First-principles data

We ran r²SCAN with HSE06 band edges on a Dy contact on 3C-SiC(100) (remark: this method failed its lab check; 4f levels left out) and found that its electron barrier is 0.38 eV and its hole barrier is 1.84 eV.
When Au(111) on CaTiO₃(001) is calculated with r²SCAN+rVV10 with HSE06 band edges, the electron barrier is 0.96 eV.
We ran r²SCAN+rVV10 with HSE06 band edges on P63/mmc Ru(0001) on P213 OsSi(110) (remark: this method failed a lab check: a barrier's change between two metals on one substrate) and found that its electron barrier is 0.73 eV and its hole barrier is 0.06 eV.
We ran r²SCAN+rVV10 with HSE06 band edges on P6/mmm ThNi2(10-10) on P42/mnm SnO2(100) (remark: this method failed a lab check: a barrier's change between two metals on one substrate) and found that its electron barrier is -0.52 eV and its hole barrier is 3.37 eV.